{"compound": "NiMn0.5Rh0.5F6", "space_group": "R-3", "system": "random alloy", "method": "r2SCAN+U", "mixing energy [meV/atom]": 0.8, "interaction parameter [eV per shared site]": 0.027, "net spin moment [μB/atom]": 0.50, "density [g/cm³]": 4.47, "volume above Vegard's law [%]": 0.0}
{"compound": "AlxZr1−xB2 (x = 0.75)", "space_group": "#191", "system": "random substitutional alloy", "method": "r2SCAN meta-GGA", "mixing energy [meV/atom]": 69.5, "interaction parameter [eV per shared site]": 1.112, "density [g/cm³]": 3.96, "volume above Vegard's law [%]": 1.6}
{"compound": "GaxB1−xP (x = 0.933)", "space_group": "#186", "system": "random substitutional alloy", "method": "r2SCAN meta-GGA", "mixing energy [meV/atom]": 38.4, "interaction parameter [eV per shared site]": 1.235, "density [g/cm³]": 4.10, "volume above Vegard's law [%]": -0.1}
{"compound": "(TixIn1−x)2O3 (x = 0.75)", "space_group": "#167", "system": "random substitutional alloy", "method": "r2SCAN+U", "mixing energy [meV/atom]": 19.3, "interaction parameter [eV per shared site]": 0.257, "net spin moment [μB/atom]": 0.00, "density [g/cm³]": 5.19, "volume above Vegard's law [%]": 0.3}